Relaxed structures from a DFT study of these cases:
- Pt on Si's site with added H near the interface of Si4O5N2 on Si(001)
- Pt on Si's site near the interface of Si4O5N2 on Si(001)

They can include metastable forms and reference structures, such as a clean host or a free molecule. Learned potentials proposed many of the starting structures, and made any amorphous part.

A periodic cell (H7N22O54PtSi153, charge +1), relaxed in HSE06:
237
Lattice="11.5491 0 0 0 11.5491 0 -0.5436 -0.5228 28.8671" pbc="T T T"
O 10.919 7.295 0.165
O 3.305 11.343 0.345
O 0.396 11.375 0.328
Si 10.305 11.433 0.519
Si 9.302 3.846 0.57
O 5.154 6.049 0.615
Si 4.946 11.266 0.629
Si 2.2 3.579 0.661
Si 4.577 7.557 0.679
Si 5.186 3.305 0.83
Si 9.477 7.462 0.999
Si 2.277 7.606 1.035
Si 1.849 11.373 1.136
Si 9.569 1.806 1.826
O 5.55 8.091 1.871
Si 5.471 5.254 2.049
Si 1.803 5.544 2.035
Si 9.561 9.593 1.967
Si 5.487 1.477 2.14
Si 1.847 1.851 2.244
Si 9.385 5.53 2.224
Si 5.536 9.685 2.298
Si 1.822 9.444 2.391
Si 7.589 1.744 3.266
Si 11.359 1.887 3.418
Si 7.399 5.623 3.419
Si 11.408 5.583 3.425
Si 7.624 9.674 3.391
Si 3.652 5.585 3.517
Si 11.342 9.479 3.522
Si 3.705 1.75 3.639
Si 3.692 9.595 3.749
Si 7.508 3.674 4.739
Si 7.506 7.632 4.701
Si 11.366 -0.073 4.783
Si 7.589 -0.041 4.818
Si 11.36 7.52 4.81
Si 3.706 3.712 4.922
Si 11.383 3.735 4.859
Si 3.703 7.54 4.876
Si 3.644 -0.072 5.06
Si 9.414 7.561 6.133
Si 5.666 -0.093 6.218
Si 9.483 -0.073 6.192
Si 1.747 3.715 6.234
Si 5.655 3.702 6.215
Si 9.427 3.739 6.168
Si 1.738 7.562 6.182
Si 5.649 7.583 6.178
Si 1.666 -0.081 6.253
Si 5.657 5.658 7.548
Si 9.426 5.672 7.55
Si 1.71 9.505 7.524
Si 5.626 9.509 7.541
Si 9.453 9.508 7.501
Si 1.723 1.817 7.608
Si 5.637 1.798 7.588
Si 9.47 1.83 7.567
Si 1.746 5.66 7.574
Si 3.653 9.532 8.849
Si 3.683 1.8 8.9
Si 7.553 1.811 8.93
Si 3.702 5.662 8.9
Si 11.366 5.669 8.934
Si 7.548 9.524 8.895
Si 11.365 9.518 8.898
Si 11.373 1.812 8.965
Si 7.535 5.674 8.953
Si 3.669 -0.123 10.245
Si 3.661 7.631 10.224
Si -0.162 -0.139 10.314
Si 7.563 -0.116 10.281
Si -0.179 3.733 10.295
Si 3.685 3.717 10.252
Si 7.522 3.728 10.274
Si -0.169 7.637 10.28
Si 7.535 7.633 10.283
Si 5.597 -0.061 11.581
Si 1.77 3.691 11.623
Si 9.432 3.674 11.617
Si 5.594 3.751 11.622
Si 9.468 7.633 11.633
Si 5.56 7.727 11.593
Si 1.801 -0.14 11.678
Si 9.468 -0.135 11.682
Si 1.778 7.595 11.655
Si 9.468 5.64 12.846
Si 5.525 5.769 12.84
Si 1.736 1.787 13.041
Si 5.571 1.816 12.988
Si 9.433 1.783 13.047
Si 1.723 5.619 12.952
Si 5.545 9.671 13.03
Si 1.897 9.513 13.091
Si 9.46 9.512 13.075
Si 7.497 5.816 14.04
Si -0.231 5.436 14.256
Si 3.661 5.713 14.273
Si -0.196 1.698 14.421
Si 7.47 1.747 14.373
Si 3.674 1.828 14.388
Si -0.094 9.415 14.426
Si 7.512 9.66 14.517
Pt 3.817 9.305 14.581
Si 7.302 3.891 15.267
Si -0.135 7.344 15.55
Si 7.502 7.576 15.594
Si 3.743 -0.124 15.725
Si 3.567 3.829 15.738
Si -0.185 -0.232 15.808
Si 11.237 3.583 15.817
Si 7.621 0.002 16.049
Si 3.638 7.308 16.091
H 3.035 8.869 16.074
Si 9.028 3.864 16.743
Si 5.59 4.436 16.785
Si 9.459 7.078 16.786
Si 1.768 0.13 17.002
H 1.829 1.632 16.967
Si 1.572 6.733 17.036
Si 5.802 6.789 16.995
Si 1.627 4.285 17.08
Si 5.579 -0.069 17.302
N 9.278 5.422 17.421
Si 9.676 -0.05 17.481
O 8.258 2.743 17.74
O 5.332 10.089 18.186
O 5.997 3.918 18.317
O 1.323 7.769 18.283
N 5.612 1.318 18.406
N 9.749 7.624 18.414
O 9.46 10.214 18.443
O 10.219 1.105 18.536
O 1.96 3.624 18.541
O 6.307 6.931 18.536
Si 6.867 2.571 18.583
Si 9.695 6.001 18.961
Si 1.836 -0.089 19.36
Si 9.379 8.929 19.426
O 11.131 5.45 19.469
O 3.4 8.642 19.537
Si 4.412 9.915 19.543
N 3.548 -0.133 19.606
Si 1.798 8.338 19.716
Si 4.52 1.292 19.792
N 1.03 1.441 19.94
Si 7.152 7.048 19.923
Si 10.853 1.291 20.041
Si 1.904 2.993 20.037
N 7.796 8.657 20.02
O 7.382 2.286 20.076
N 8.492 5.915 20.144
N 1.183 9.96 20.056
N 3.464 2.488 20.571
O 1.37 7.072 20.719
O 7.542 -0.319 20.808
Si 0.44 5.681 20.836
O 10.376 9.007 20.752
O 5.403 9.68 20.791
O 10.591 -0.042 20.899
O 10.143 2.466 20.905
O 1.307 4.261 20.957
H 6.141 6.829 20.958
Si 7.002 9.729 21.076
Si 7.036 1.17 21.223
Si -0.103 10.173 21.188
N 5.358 1.141 21.328
Si 9.016 5.637 21.756
N 10.749 5.863 22.044
H 2.91 0.484 22.091
Si 3.876 1.585 22.077
O 8.631 4.141 22.221
Si 9.247 2.655 22.271
O 7.98 1.649 22.438
O 8.085 6.688 22.562
O 7.296 9.256 22.604
O 0.544 10.368 22.668
Si 7.215 7.808 23.329
O 5.63 7.425 23.378
O 3.953 2.033 23.638
O 10.155 2.428 23.574
Si 10.956 6.167 23.735
H 1.227 4.709 23.758
O 10.797 7.749 24.086
Si 1.008 10.89 24.165
N 0.853 5.462 24.318
O 3.228 8.092 24.35
O 2.509 -0.055 24.371
H 7.077 4.373 24.361
O 9.631 5.544 24.452
O 0.047 0.548 24.618
Si 4.706 7.516 24.704
Si 3.584 1.042 24.919
N 7.823 7.754 24.927
Si 10.487 1.661 24.954
N 0.881 9.485 25.127
N 7.108 4.961 25.18
Si 8.379 6.096 25.324
O 4.912 0.268 25.425
O 4.606 6.036 25.392
Si 10.909 8.758 25.358
O 9.787 9.91 25.464
O 9.216 0.917 25.622
Si 2.197 8.5 25.553
N 5.373 8.627 25.835
O 11.014 2.777 25.984
Si 1.345 5.549 25.971
Si 7.053 8.84 26.045
N 7.271 10.561 26.04
O 3.046 1.965 26.131
Si 5.738 5.155 26.182
O 1.807 7.075 26.219
Si 8.9 11.016 26.267
O 2.474 4.472 26.394
Si 5.925 -0.074 26.661
O 10.898 7.914 26.729
O 2.954 9.372 26.669
N 5.1 3.686 26.806
N 8.875 6.172 26.944
Si 3.406 3.299 27.015
N 0.001 5.254 27.011
Si 4.45 9.11 27.187
O 6.471 1.307 27.309
Si -0.4 3.615 27.352
O 6.304 6.039 27.431
Si 10.464 6.515 27.43
O 7.454 8.389 27.557
Si 6.072 2.76 27.937
Si 7.634 6.808 27.948
N 5.091 10.551 27.89
O 9.223 11.02 27.859
O 0.71 2.848 28.227
O 9.873 3.59 28.307
O 4.381 7.915 28.254
O 7.422 3.438 28.507
H 1.216 7.317 28.545
N 3.187 3.007 28.731

A periodic cell (H7N22O54PtSi153, net moment 1 μB), relaxed in HSE06:
237
Lattice="11.5491 0 0 0 11.5491 0 -0.5436 -0.5228 28.8671" pbc="T T T"
O 10.913 7.286 0.163
O 3.291 11.326 0.337
O 0.384 11.359 0.323
Si 10.293 11.423 0.517
Si 9.297 3.834 0.572
O 5.138 6.034 0.609
Si 4.932 11.251 0.627
Si 2.194 3.566 0.662
Si 4.563 7.543 0.673
Si 5.179 3.291 0.831
Si 9.471 7.449 0.999
Si 2.264 7.591 1.037
Si 1.837 11.358 1.133
Si 9.556 1.792 1.827
O 5.54 8.078 1.86
Si 5.456 5.242 2.047
Si 1.788 5.528 2.039
Si 9.546 9.58 1.966
Si 5.47 1.461 2.136
Si 1.832 1.836 2.242
Si 9.371 5.518 2.225
Si 5.519 9.67 2.296
Si 1.806 9.43 2.392
Si 7.569 1.726 3.263
Si 11.344 1.869 3.423
Si 7.381 5.61 3.415
Si 11.39 5.564 3.433
Si 7.606 9.658 3.39
Si 3.638 5.568 3.518
Si 11.325 9.463 3.524
Si 3.689 1.731 3.639
Si 3.676 9.576 3.749
Si 7.478 3.656 4.729
Si 7.483 7.616 4.701
Si 7.568 -0.058 4.818
Si 11.339 7.504 4.816
Si 11.346 11.457 4.79
Si 3.685 3.693 4.923
Si 11.357 3.714 4.869
Si 3.684 7.522 4.88
Si 3.626 -0.092 5.061
Si 9.386 7.541 6.135
Si 5.645 -0.113 6.223
Si 9.457 -0.094 6.196
Si 1.728 3.695 6.238
Si 5.633 3.684 6.217
Si 9.384 3.714 6.164
Si 1.718 7.543 6.187
Si 5.628 7.565 6.184
Si 1.649 -0.103 6.258
Si 9.386 5.644 7.543
Si 1.688 9.484 7.533
Si 5.599 9.492 7.55
Si 9.419 9.487 7.507
Si 1.701 1.795 7.612
Si 5.611 1.78 7.592
Si 9.427 1.809 7.569
Si 1.724 5.639 7.578
Si 5.632 5.638 7.553
Si 3.662 1.775 8.91
Si 7.514 1.774 8.95
Si 3.681 5.647 8.91
Si 11.325 5.638 8.914
Si 3.63 9.51 8.863
Si 7.514 9.502 8.914
Si 11.331 9.494 8.893
Si 11.335 1.799 8.95
Si 7.503 5.659 8.965
Si 3.625 7.609 10.244
Si 7.501 -0.152 10.324
Si 3.631 -0.145 10.263
Si 11.339 -0.145 10.286
Si -0.188 3.712 10.293
Si 3.672 3.695 10.256
Si 7.513 3.703 10.275
Si 7.483 7.616 10.312
Si 11.333 7.59 10.251
Si 1.723 -0.158 11.643
Si 1.762 3.679 11.634
Si 5.589 3.718 11.619
Si 9.427 3.657 11.618
Si 1.701 7.578 11.621
Si 9.435 7.618 11.63
Si 5.508 7.717 11.648
Si 9.436 -0.153 11.68
Si 5.526 -0.127 11.655
Si 9.472 5.625 12.846
Si 5.53 5.725 12.843
Si 1.741 1.759 13.034
Si 5.567 1.792 13
Si 9.445 1.764 13.046
Si 1.747 5.618 12.954
Si 1.87 9.486 13.009
Si 9.431 9.498 13.078
Si 5.491 9.613 13.166
Si 7.505 5.783 14.045
Si -0.214 5.444 14.247
Si 3.694 5.678 14.296
Si -0.177 1.706 14.428
Si 7.486 1.72 14.368
Si 3.676 1.833 14.402
Si -0.114 9.421 14.361
Si 7.503 9.633 14.524
Pt 3.627 9.381 14.631
Si 7.342 3.851 15.274
Si -0.116 7.373 15.519
Si 7.512 7.544 15.601
Si 3.618 3.809 15.736
Si -0.157 -0.247 15.788
Si 3.822 -0.08 15.752
Si -0.264 3.608 15.821
Si 3.771 7.371 15.973
H 4.511 9.145 16
Si 7.64 -0.011 16.053
Si 9.075 3.861 16.745
Si 5.646 4.402 16.795
Si 9.489 7.081 16.768
Si 1.669 6.85 16.942
Si 1.799 0.125 16.982
H 1.84 1.63 16.956
Si 5.81 6.727 16.993
Si 1.704 4.345 17.056
Si 5.602 -0.023 17.313
N 9.304 5.427 17.413
Si 9.708 -0.048 17.462
O 8.316 2.756 17.771
O 1.38 7.815 18.242
O 5.374 10.123 18.198
O 6.049 3.922 18.346
N 5.672 1.338 18.445
N 9.772 7.632 18.404
O 9.483 10.228 18.443
O 10.258 1.105 18.524
O 1.995 3.686 18.537
O 6.316 6.928 18.539
Si 6.925 2.583 18.611
Si 9.715 6.011 18.947
Si 1.868 -0.064 19.339
Si 9.401 8.937 19.412
O 11.147 5.457 19.464
O 3.433 8.668 19.545
Si 4.444 9.941 19.541
N 3.579 -0.104 19.609
Si 1.829 8.364 19.687
Si 4.558 1.318 19.798
N 1.064 1.472 19.922
Si 7.169 7.056 19.909
Si 10.888 1.307 20.024
Si 1.937 3.027 20.02
N 7.819 8.664 20.016
N 1.211 9.983 20.042
O 7.435 2.3 20.109
N 8.514 5.925 20.137
N 3.493 2.514 20.573
O 1.383 7.096 20.687
O 10.398 9.023 20.741
O 7.568 -0.312 20.832
Si 0.463 5.701 20.819
O 5.426 9.7 20.799
O 10.633 -0.02 20.897
O 10.174 2.475 20.899
O 1.336 4.287 20.956
H 6.174 6.844 20.962
Si 7.025 9.733 21.073
Si 7.064 1.178 21.241
Si -0.075 10.185 21.169
N 5.384 1.165 21.346
Si 9.038 5.641 21.741
N 10.77 5.874 22.037
H 2.925 0.505 22.086
Si 3.892 1.605 22.075
O 8.662 4.145 22.216
Si 9.276 2.658 22.262
O 8.011 1.652 22.458
O 8.104 6.677 22.568
O 7.312 9.248 22.603
O 0.559 10.364 22.662
Si 7.226 7.799 23.32
O 5.64 7.416 23.375
O 3.957 2.04 23.644
O 10.186 2.43 23.567
H 1.264 4.737 23.739
Si 10.965 6.164 23.727
O 10.799 7.744 24.086
Si 1.015 10.883 24.157
N 0.859 5.458 24.319
O 3.232 8.075 24.346
O 2.514 -0.059 24.365
H 7.083 4.367 24.354
O 9.646 5.538 24.456
O 0.052 0.536 24.625
Si 4.713 7.503 24.698
Si 3.587 1.04 24.914
Si 10.492 1.654 24.947
N 7.826 7.744 24.924
N 0.886 9.477 25.121
N 7.116 4.948 25.178
Si 8.386 6.088 25.318
O 4.912 0.262 25.424
O 4.614 6.021 25.383
Si 10.913 8.752 25.357
Si 2.2 8.489 25.547
O 9.79 9.903 25.465
O 9.215 0.909 25.606
N 5.375 8.614 25.832
O 11.006 2.766 25.988
Si 1.346 5.541 25.971
Si 7.056 8.829 26.04
N 7.269 10.551 26.037
O 3.045 1.956 26.131
Si 5.744 5.141 26.177
O 1.811 7.067 26.221
Si 8.899 11.011 26.26
O 2.476 4.465 26.394
Si 5.922 -0.087 26.661
O 10.901 7.907 26.729
O 2.958 9.365 26.659
N 5.1 3.675 26.805
N 8.877 6.164 26.94
Si 3.405 3.29 27.016
N 0 5.246 27.009
Si 4.45 9.095 27.183
O 6.467 1.294 27.311
Si -0.403 3.607 27.353
O 6.305 6.027 27.428
Si 10.464 6.508 27.428
O 7.453 8.379 27.553
Si 6.068 2.748 27.939
Si 7.635 6.797 27.944
N 5.088 10.536 27.888
O 9.217 11.02 27.853
O 0.708 2.838 28.222
O 4.369 7.896 28.243
O 9.873 3.586 28.313
O 7.421 3.424 28.5
H 1.205 7.3 28.546
N 3.182 2.995 28.73

A periodic cell (H7N22O54PtSi153, net moment 1 μB), relaxed in HSE06:
237
Lattice="11.5491 0 0 0 11.5491 0 -0.5436 -0.5228 28.8671" pbc="T T T"
O 10.912 7.285 0.154
O 3.296 11.326 0.332
O 0.388 11.359 0.315
Si 10.296 11.422 0.51
Si 9.297 3.835 0.562
O 5.145 6.037 0.604
Si 4.936 11.253 0.622
Si 2.193 3.57 0.655
Si 4.567 7.545 0.668
Si 5.179 3.296 0.824
Si 9.471 7.45 0.991
Si 2.268 7.593 1.028
Si 1.84 11.359 1.126
Si 9.561 1.793 1.817
O 5.546 8.081 1.854
Si 5.463 5.244 2.042
Si 1.795 5.531 2.031
Si 9.552 9.581 1.96
Si 5.476 1.464 2.128
Si 1.838 1.837 2.233
Si 9.377 5.518 2.216
Si 5.527 9.672 2.291
Si 1.813 9.431 2.384
Si 7.577 1.726 3.255
Si 11.352 1.87 3.411
Si 7.39 5.608 3.411
Si 11.399 5.568 3.42
Si 7.614 9.658 3.385
Si 3.645 5.569 3.511
Si 11.332 9.464 3.516
Si 3.695 1.732 3.631
Si 3.683 9.577 3.743
Si 7.494 3.652 4.726
Si 7.496 7.615 4.697
Si 7.579 -0.057 4.811
Si 11.35 7.505 4.806
Si 11.357 11.46 4.779
Si 3.697 3.694 4.915
Si 11.373 3.717 4.852
Si 3.693 7.523 4.873
Si 3.636 -0.09 5.053
Si 9.403 7.541 6.128
Si 1.658 -0.1 6.25
Si 5.656 -0.112 6.215
Si 9.471 -0.091 6.186
Si 1.738 3.696 6.227
Si 5.645 3.681 6.209
Si 9.41 3.713 6.153
Si 1.728 7.544 6.18
Si 5.639 7.564 6.176
Si 5.646 5.636 7.543
Si 9.407 5.64 7.532
Si 1.701 9.487 7.524
Si 5.615 9.491 7.54
Si 9.441 9.49 7.496
Si 1.714 1.798 7.604
Si 5.627 1.779 7.586
Si 9.459 1.81 7.562
Si 1.736 5.639 7.568
Si 3.673 1.777 8.901
Si 7.544 1.791 8.928
Si 3.692 5.643 8.898
Si 11.342 5.631 8.911
Si 7.525 5.656 8.948
Si 3.644 9.511 8.851
Si 7.537 9.505 8.895
Si 11.351 9.495 8.893
Si 11.363 1.784 8.961
Si 3.646 7.607 10.226
Si 11.349 7.589 10.246
Si -0.161 -0.163 10.315
Si 3.659 -0.144 10.251
Si 7.554 -0.133 10.284
Si -0.182 3.704 10.291
Si 3.678 3.696 10.25
Si 7.515 3.709 10.271
Si 7.513 7.613 10.283
Si 5.59 -0.077 11.585
Si 1.766 3.65 11.629
Si 5.588 3.743 11.621
Si 9.428 3.656 11.615
Si 1.725 7.551 11.61
Si 9.452 7.618 11.623
Si 5.545 7.737 11.602
Si 1.792 -0.201 11.686
Si 9.464 -0.156 11.677
Si 9.46 5.626 12.84
Si 5.514 5.765 12.834
Si 1.719 5.591 12.937
Si 1.753 1.738 13.047
Si 5.567 1.808 12.987
Si 9.439 1.764 13.045
Si 1.906 9.409 13.058
Si 9.459 9.495 13.077
Si 5.522 9.671 13.054
Si 7.488 5.809 14.035
Si -0.234 5.423 14.247
Si 3.653 5.703 14.274
Si -0.186 1.678 14.421
Si 7.472 1.743 14.368
Si 3.688 1.814 14.413
Si -0.088 9.393 14.382
Si 7.506 9.664 14.491
Pt 3.779 9.348 14.581
Si 7.3 3.886 15.268
Si -0.141 7.34 15.534
Si 7.486 7.583 15.579
Si 3.571 3.823 15.723
Si -0.149 -0.263 15.797
Si 3.818 -0.116 15.765
Si 11.243 3.574 15.812
Si 7.628 0.002 16.045
Si 3.622 7.346 16.021
H 3.01 8.927 16.067
Si 9.033 3.864 16.738
Si 5.586 4.451 16.782
Si 9.449 7.082 16.762
Si 1.807 0.153 16.984
H 1.79 1.656 16.97
Si 1.586 6.743 17.006
Si 5.768 6.81 16.974
Si 1.639 4.294 17.064
Si 5.591 -0.028 17.319
N 9.277 5.427 17.407
Si 9.697 -0.05 17.454
O 8.27 2.764 17.765
O 5.363 10.124 18.212
O 6.006 3.947 18.32
O 1.337 7.774 18.267
N 5.64 1.346 18.444
N 9.742 7.634 18.396
O 9.464 10.23 18.439
O 10.238 1.107 18.518
O 1.969 3.644 18.538
O 6.298 6.956 18.516
Si 6.877 2.605 18.604
Si 9.693 6.013 18.941
Si 1.847 -0.071 19.338
Si 9.38 8.939 19.407
O 11.126 5.463 19.46
O 3.408 8.662 19.534
Si 4.423 9.936 19.546
N 3.556 -0.112 19.62
Si 1.806 8.351 19.694
Si 4.53 1.312 19.801
N 1.038 1.457 19.937
Si 7.147 7.066 19.896
Si 10.862 1.298 20.023
Si 1.908 3.009 20.029
N 7.797 8.671 20.013
N 1.188 9.973 20.037
O 7.386 2.329 20.107
N 8.489 5.93 20.128
N 3.467 2.508 20.579
O 1.37 7.088 20.706
O 10.379 9.014 20.736
O 7.539 -0.301 20.814
Si 0.442 5.697 20.819
O 5.402 9.691 20.806
O 10.601 -0.031 20.891
O 10.146 2.469 20.892
H 6.147 6.843 20.942
O 1.308 4.279 20.952
Si 7.004 9.742 21.069
Si 7.036 1.19 21.23
Si -0.097 10.179 21.165
N 5.358 1.159 21.348
Si 9.015 5.644 21.733
N 10.748 5.872 22.031
H 2.902 0.502 22.094
Si 3.87 1.601 22.078
O 8.641 4.148 22.209
Si 9.254 2.66 22.256
O 7.988 1.655 22.448
O 8.086 6.684 22.559
O 7.303 9.26 22.598
O 0.543 10.364 22.655
Si 7.216 7.809 23.314
O 5.63 7.425 23.368
O 3.94 2.043 23.646
O 10.164 2.433 23.562
H 1.256 4.742 23.726
Si 10.951 6.164 23.72
O 10.789 7.745 24.078
Si 1.004 10.884 24.149
H 7.074 4.373 24.346
N 0.847 5.459 24.308
O 3.224 8.082 24.339
O 2.503 -0.06 24.366
O 9.633 5.54 24.448
O 0.042 0.54 24.61
Si 4.705 7.51 24.692
Si 3.576 1.039 24.914
Si 10.483 1.657 24.938
N 7.818 7.75 24.917
N 0.877 9.479 25.114
N 7.107 4.953 25.17
Si 8.376 6.092 25.311
Si 10.905 8.753 25.349
O 4.904 0.263 25.418
O 4.606 6.028 25.377
Si 2.192 8.493 25.541
O 9.783 9.905 25.457
O 9.21 0.912 25.605
N 5.368 8.62 25.826
O 11.006 2.767 25.978
Si 1.34 5.543 25.959
Si 7.049 8.834 26.035
N 7.265 10.555 26.031
O 3.038 1.955 26.133
Si 5.736 5.147 26.17
O 1.804 7.069 26.211
Si 8.895 11.013 26.255
O 2.469 4.466 26.383
Si 5.917 -0.083 26.654
O 10.894 7.909 26.721
O 2.95 9.366 26.656
N 5.094 3.679 26.797
N 8.87 6.168 26.932
Si 3.4 3.293 27.01
N -0.005 5.247 26.999
Si 4.444 9.1 27.178
O 6.462 1.299 27.301
Si -0.405 3.608 27.343
O 6.3 6.031 27.42
Si 10.459 6.508 27.419
O 7.448 8.382 27.547
O 9.217 11.017 27.847
Si 6.065 2.752 27.931
Si 7.63 6.801 27.939
N 5.085 10.539 27.881
O 0.706 2.843 28.215
O 4.369 7.901 28.238
O 9.869 3.585 28.299
O 7.418 3.427 28.494
H 1.205 7.302 28.539
N 3.181 3.001 28.724

A periodic cell (H7N22O54PtSi153, charge -1), relaxed in HSE06:
237
Lattice="11.5491 0 0 0 11.5491 0 -0.5436 -0.5228 28.8671" pbc="T T T"
O 10.911 7.286 0.157
O 3.292 11.33 0.337
O 0.386 11.364 0.323
Si 10.294 11.425 0.521
Si 9.298 3.834 0.572
O 5.138 6.038 0.61
Si 4.933 11.254 0.63
Si 2.193 3.571 0.665
Si 4.565 7.548 0.675
Si 5.177 3.295 0.834
Si 9.471 7.452 0.999
Si 2.266 7.598 1.04
Si 1.838 11.363 1.137
Si 9.559 1.795 1.832
O 5.548 8.085 1.854
Si 1.793 5.534 2.04
Si 9.55 9.583 1.972
Si 5.472 1.465 2.139
Si 5.458 5.246 2.05
Si 1.835 1.841 2.246
Si 9.375 5.521 2.224
Si 5.524 9.674 2.3
Si 1.809 9.436 2.396
Si 7.572 1.73 3.27
Si 11.349 1.875 3.429
Si 7.386 5.612 3.419
Si 11.396 5.572 3.432
Si 7.61 9.662 3.397
Si 3.642 5.573 3.522
Si 11.329 9.469 3.53
Si 3.693 1.735 3.645
Si 3.68 9.58 3.753
Si 7.485 3.661 4.74
Si 7.489 7.619 4.709
Si 7.573 -0.054 4.826
Si 11.352 -0.086 4.798
Si 11.346 7.509 4.821
Si 3.693 3.699 4.928
Si 11.368 3.726 4.87
Si 3.689 7.526 4.886
Si 3.631 -0.088 5.067
Si 9.396 7.548 6.142
Si 5.65 -0.109 6.232
Si 9.464 -0.087 6.205
Si 1.737 3.704 6.245
Si 5.637 3.69 6.227
Si 9.4 3.727 6.167
Si 1.725 7.55 6.196
Si 5.633 7.57 6.193
Si 1.656 -0.097 6.268
Si 1.697 9.489 7.546
Si 9.43 9.492 7.517
Si 1.712 1.804 7.62
Si 5.618 1.785 7.601
Si 9.451 1.824 7.57
Si 1.734 5.648 7.59
Si 5.635 5.645 7.566
Si 9.394 5.654 7.554
Si 5.604 9.495 7.561
Si 3.668 1.778 8.925
Si 7.538 1.802 8.937
Si 11.335 5.643 8.925
Si 3.686 5.663 8.931
Si 3.637 9.515 8.881
Si 7.524 9.51 8.919
Si 11.342 9.495 8.909
Si 11.353 1.794 8.968
Si 7.509 5.679 8.976
Si -0.168 -0.151 10.315
Si 3.644 -0.14 10.285
Si 7.544 -0.12 10.294
Si -0.183 3.713 10.302
Si 3.673 3.704 10.267
Si 7.511 3.72 10.281
Si 3.629 7.623 10.277
Si 7.474 7.632 10.333
Si 11.346 7.59 10.27
Si 5.588 -0.069 11.607
Si 1.763 3.668 11.647
Si 9.427 3.66 11.623
Si 5.588 3.766 11.634
Si 9.439 7.62 11.634
Si 9.459 -0.158 11.677
Si 1.702 7.582 11.66
Si 5.509 7.78 11.688
Si 1.757 11.334 11.7
Si 9.457 5.627 12.854
Si 5.498 5.771 12.87
Si 1.752 1.739 13.04
Si 5.573 1.825 12.988
Si 9.447 1.758 13.043
Si 1.743 5.603 12.968
Si 1.914 9.434 13.119
Si 9.461 9.495 13.084
Si 5.551 9.746 13.158
Si 7.486 5.798 14.052
Si -0.229 5.426 14.25
Si 3.664 5.688 14.346
Si -0.178 1.681 14.425
Si 7.486 1.73 14.364
Si 3.687 1.841 14.406
Si -0.105 9.391 14.353
Si 7.544 9.65 14.492
Pt 3.782 9.374 14.65
Si 7.317 3.86 15.274
Si -0.144 7.349 15.528
Si 7.462 7.565 15.605
Si 3.86 -0.093 15.707
Si 3.599 3.8 15.738
Si -0.148 -0.276 15.783
Si -0.284 3.577 15.815
H 4.909 9.307 15.789
Si 7.651 -0.011 16.041
Si 3.65 7.415 15.984
Si 9.056 3.853 16.735
Si 5.619 4.414 16.797
Si 9.447 7.075 16.753
Si 1.831 0.09 16.947
H 1.869 1.597 16.949
Si 5.722 6.75 16.98
Si 1.627 6.782 16.954
Si 1.669 4.313 17.054
Si 5.604 -0.02 17.297
Si 9.711 -0.056 17.448
N 9.285 5.418 17.406
O 8.302 2.751 17.771
O 5.377 10.132 18.2
O 6.039 3.928 18.349
O 1.343 7.758 18.261
N 5.664 1.337 18.445
N 9.752 7.625 18.394
O 9.477 10.226 18.442
O 10.25 1.097 18.521
O 1.975 3.652 18.536
O 6.285 6.929 18.525
Si 6.91 2.587 18.606
Si 9.702 6.006 18.933
Si 1.861 -0.083 19.311
Si 9.389 8.93 19.399
O 11.129 5.45 19.466
O 3.419 8.659 19.529
Si 4.434 9.932 19.524
N 3.568 -0.114 19.611
Si 1.817 8.341 19.676
Si 4.548 1.306 19.79
N 1.056 1.448 19.919
Si 7.149 7.051 19.883
Si 10.882 1.29 20.016
Si 1.921 3.005 20.016
N 7.806 8.657 20.006
N 1.2 9.965 20.029
O 7.423 2.301 20.108
N 8.499 5.923 20.128
N 3.48 2.501 20.574
O 1.379 7.082 20.703
O 10.385 9.011 20.736
O 7.555 -0.32 20.827
Si 0.454 5.69 20.813
O 5.41 9.685 20.793
O 10.621 -0.033 20.897
O 10.171 2.46 20.898
O 1.32 4.27 20.955
H 6.17 6.839 20.954
Si 7.01 9.724 21.058
Si 7.053 1.173 21.23
Si -0.083 10.171 21.154
N 5.374 1.156 21.344
Si 9.025 5.634 21.725
N 10.758 5.865 22.033
H 2.919 0.49 22.091
Si 3.882 1.593 22.067
O 8.655 4.137 22.209
Si 9.267 2.648 22.251
O 8.003 1.642 22.451
O 8.097 6.66 22.576
O 7.301 9.239 22.592
O 0.554 10.352 22.653
Si 7.219 7.792 23.309
O 5.632 7.407 23.375
O 3.947 2.034 23.64
O 10.171 2.427 23.567
H 1.283 4.764 23.72
Si 10.955 6.158 23.718
O 10.788 7.74 24.081
Si 1.008 10.875 24.144
H 7.074 4.373 24.349
N 0.851 5.457 24.314
O 3.227 8.073 24.346
O 2.506 -0.065 24.369
O 9.645 5.533 24.463
O 0.045 0.529 24.613
Si 4.708 7.502 24.697
Si 3.58 1.037 24.909
Si 10.488 1.65 24.94
N 7.819 7.744 24.917
N 0.88 9.472 25.116
N 7.111 4.948 25.177
Si 8.381 6.089 25.313
Si 10.907 8.747 25.35
O 4.906 0.259 25.422
O 4.609 6.022 25.388
Si 2.193 8.486 25.545
O 9.784 9.898 25.467
O 9.215 0.905 25.61
N 5.37 8.617 25.829
O 11.01 2.756 25.985
Si 1.341 5.538 25.965
Si 7.051 8.829 26.033
N 7.266 10.552 26.036
O 3.044 1.954 26.129
Si 5.74 5.142 26.179
O 1.808 7.063 26.221
Si 8.897 11.009 26.263
O 2.47 4.462 26.39
Si 5.917 -0.087 26.659
O 10.899 7.902 26.722
O 2.951 9.362 26.658
N 5.096 3.675 26.804
N 8.871 6.165 26.936
Si 3.402 3.288 27.015
N -0.006 5.242 27.003
Si 4.445 9.097 27.181
O 6.461 1.295 27.308
Si -0.405 3.602 27.348
O 6.303 6.026 27.429
Si 10.459 6.504 27.423
O 7.449 8.379 27.547
Si 6.064 2.748 27.941
Si 7.633 6.799 27.944
N 5.083 10.537 27.886
O 9.216 11.017 27.855
O 0.706 2.841 28.224
O 4.367 7.895 28.239
O 9.867 3.58 28.303
O 7.419 3.422 28.501
H 1.207 7.306 28.548
N 3.18 2.997 28.729
